Computed values

C18H12N4 in P-1, +1.5% biaxial strain in the (001) plane by DD-r²SCANH -> computed minimum vertical band gap 3.327 eV
In2PbTe4 in I422, at the lattice parameters of BaIn2Te4 by SCAN -> computed minimum vertical band gap 1.031 eV
ordered CdSe0.125S0.375Te0.5 in C2 by DFT-HSE06 -> computed minimum vertical band gap 1.552 eV, hole effective mass mh* harmonically averaged over directions 0.311 m_0
URbO3Cl in P2_1/m by r²SCAN+SOC -> computed minimum vertical band gap 1.661 eV
AgCN (silver cyanide) in R3m, -1% biaxial strain parallel to (11-20) by GW (G₀W₀@PBEsol) -> computed minimum vertical band gap 5.904 eV
C10H2I2O2S2 in C2/c by DD-r²SCANH -> computed minimum vertical band gap 2.105 eV
WIn3Sc3O12 in R3 by DFT (LDA) -> computed minimum vertical band gap 3.072 eV
Sr2Ca2AsBiO in I4mm, -3% biaxial strain parallel to (110) by DFT-HSE06 -> computed minimum vertical band gap 1.498 eV, median optical transition energy 4.612 eV